[RPA@r²SCAN] Ir3CaB (Pm-3m, cubic): E_f = -0.3 eV atom⁻¹